Computed values

rhombohedral B<sub>6</sub>C (R-3m, no. 166), p-type carriers | r2SCAN + SOC (remark: The undoped crystal's own electrons and holes change the coefficient by 10 μV/K or more up to 10²¹ per cm³ at 300 K, up to 10²¹ at 600 K and up to 10²¹ at 900 K, and the second set's often at heavier doping and lower temperature too. Those values hang on the overlap, and on giving electrons and holes the same relaxation time. r2SCAN can close a real gap) | Seebeck coefficient at 300 K (doping 1e+18 per cm³): 47 μV/K | Seebeck coefficient at 300 K (doping 1e+19 per cm³): 47 μV/K | Seebeck coefficient at 300 K (doping 1e+20 per cm³): 51 μV/K | Seebeck coefficient at 300 K (doping 1e+21 per cm³): 56 μV/K